1. Ca₃O₆Ta in C2/m, monoclinic, ε_biax = +1.5% in the (100) plane: PBEsol density of states within about 0.2 eV of the Fermi level 0.956 states/eV per atom, energy relative to the unstrained cell 3.472 meV/atom, mean in-plane stress, positive in tension 2.900 GPa
2. Nb₂PtSe₆ in C2/m, monoclinic, pressurized to 1 GPa: r2SCAN+D3(BJ) volume 21.4 Å³/atom
3. InPd₆Sn₂ in C2/m, monoclinic: AM05 density of states within about 0.2 eV of the Fermi level 0.354 states/eV per atom
4. CaCoLa₂O₆ in R-3, rhombohedral: PBEsol elastic constant C13 93.73 GPa, elastic constant C33 233.0 GPa, elastic constant C44 41.07 GPa, largest spin moment on one atom 0.763 μB, Poisson's ratio (Hill average) 0.349, longitudinal speed of sound in a polycrystal 5.669 km/s
5. Fe₅Sc₄Zr in P4/mmm, tetragonal, pressurized to 2 GPa: PBEsol density of states within about 0.2 eV of the Fermi level 1.244 states/eV per atom, spin polarisation near the Fermi level -57.20 %, largest spin moment on one atom 0.963 μB
6. Mo3WO12 in Cm, +3% biaxial strain in the (001) plane, other dimensions held: evGW@r2SCAN calculated smallest direct gap 4.301 eV
7. MnNi₇ in Fm-3m, cubic, pressurized to 16 GPa: OFR2 calculated band gap 0.00 eV
8. Pb2SeTe in Fd-3m: GFN1-xTB (tight binding) energy relative to the P4/mmm order -55.48 meV/atom
9. SnSr₃Te₄ in Pmm2, orthorhombic, uniaxial [001] strain of +1%: HSE06 longest distance from Sn to its first shell of neighbours 3.616 Å, mean transverse strain -0.263 %
10. Ag₂PbPd₃ in Cmmm, orthorhombic: PBEsol lowest optical phonon at the zone centre (negative if imaginary) 76.67 cm⁻¹
11. HfMn₂V₆ in C2/m, monoclinic: HSE06 formation energy 0.25 eV/atom
12. In3Ga3PAs5 in R3, -0.5% uniaxial strain along [0001]: r²SCAN volume 25.0 Å³/atom
13. La₃OZn in Pm-3m, cubic: r²SCAN volume 25.3 Å³/atom
14. D03 AlFe₃, uniaxial [110] strain of +0.75%: MS-B86bl (remark: doubtful: the cells may differ in a second way, such as a distortion that only some of them made, so their differences needn't come from the stated change) density of states within about 0.2 eV of the Fermi level 0.743 states/eV per atom, mean Fermi velocity 3.129 10⁵ m/s, spin polarisation near the Fermi level -46.38 %, largest spin moment on one atom 2.418 μB, energy relative to the unstrained cell -9.881 meV/atom, uniaxial stress, positive in tension -8.876 GPa; vs expt.: unstrained AlFe3 (D03, Fm-3m): ordered moment = 1.46 μB (for Fe, 298 K, A site, neutron diffraction)
15. Mo₅NbTi₂ in P4₂/mmc, tetragonal: optB88-vdW (remark: doubtful: it includes the strain energy of another functional's geometry) formation energy -0.12 eV/atom
16. Ni3Al5 in C2/m: EAM (force field) volume 12.8 Å³/atom
17. Ag₄Si₃ in I4mm, tetragonal: PBEsol formation energy 0.23 eV/atom
18. BaLaNiO₆P in Cm, monoclinic: PBEsol+DMFT largest lasting moment of a d shell in the paramagnet 1.873 μB, largest instantaneous moment of a d shell 1.909 μB
19. BiO₄Sc in Cmmm, orthorhombic: LDA mean electron effective mass 0.22 m_e
20. AlCdGaPd₅ in I4mm, tetragonal: PET-OMat-S (machine-learned potential) formation energy -0.61 eV/atom
21. AlBaLaO₄ in I4mm, tetragonal: vdW-DF-cx volume 13.5 Å³/atom
22. CsMgP in P4/nmm, tetragonal: r²SCAN calculated band gap 1.68 eV
23. Bi₂C₁₅O₁₅W₃ in P-1, triclinic, pressurized to 1 GPa: rVV10 (remark: doubtful: the cell isn't fully relaxed) lowest optical phonon at the zone centre (negative if imaginary) 17.77 cm⁻¹
24. La₂O₇Si₂ in C2/m, monoclinic: HSE06 (remark: doubtful) hole mass (harmonic mean over directions) 2.172 m_e
25. CaLi2SiTe4 in I-42m: PBEsol density 4.412 g/cm³, mean distance to the nearest neighbour 2.675 Å, lattice constant a 7.468 Å, lattice constant c 7.997 Å, mean distance from the Ca site to its 4 nearest neighbours 3.305 Å
26. Pt2ZnAl2 in P-3m1, at 8 GPa: PBEsol volume 15.1 Å³/atom
27. Ag₆Rh in I4/mmm, tetragonal: PET-OMat-S (machine-learned potential) bulk modulus 101 GPa
28. GeN₈PbSi₄ in I-4, tetragonal: r²SCAN elastic constant C13 180.2 GPa, elastic constant C33 292.3 GPa, elastic constant C44 156.1 GPa, Poisson's ratio (Hill average) 0.283, longitudinal speed of sound in a polycrystal 8.325 km/s, transverse speed of sound in a polycrystal 4.579 km/s
29. K5AgO2Se in P4/mmm, +2% uniaxial strain along [001]: PBEsol mean electron effective mass 0.53 m_e
30. Fe2AgAl3 in P4/mmm: HSE06 density of states within about 0.2 eV of the Fermi level 0.277 states/eV per atom, spin polarisation near the Fermi level -45.68 %, largest spin moment on one atom 0.615 μB
31. GaKS₂ in I-42d, tetragonal: PET-OMAD-S (machine-learned potential) (remark: without LO-TO splitting) highest zone-center phonon frequency 366 cm-1
32. CoPd₇ in Fm-3m, cubic, in the CoFe₇ lattice: r²SCAN density of states within about 0.2 eV of the Fermi level 0.922 states/eV per atom, spin polarisation near the Fermi level -40.08 %, shear modulus (Hill average) 139.4 GPa, Young's modulus (Hill average) 381.4 GPa, elastic constant C11 580.7 GPa, elastic constant C12 431.4 GPa